diamond cubic Si (space group Fd3̄m) | GW (G0W0@PBE) | computed bandgap 1.11 eV [expt.: band gap 1.11 eV (diamond structure)]
lanthanum yttrium oxide La₃YO₆ (space group R3̄), under biaxial strain of -3% in the (0001) plane | LDA (VWN) | computed bandgap 3.54 eV
lanthanum yttrium lutetium oxide LaYLu₂O₆ (space group Pm), +1% uniaxial strain parallel to [100] | revTPSS | computed bandgap 3.57 eV
GeSi3 (space group R3m) | HSE06@PBE | computed bandgap 1.05 eV